DFT results

EtOH adsorbed on bare TiN(111), ending in Ti, molecularly adsorbed at 1.08 per nm²; r2SCAN+rVV10 (remark: the slab's magnetism is unchecked; the slab's magnetism is probably much exaggerated; at best metastable, as a reacted form is lower in r2SCAN+rVV10); shortest bond from adsorbate O to surface Ti: 2.29 Å; largest change in C-O bond length on adsorption: 0.057 Å; largest change in O-H bond length on adsorption: 0.022 Å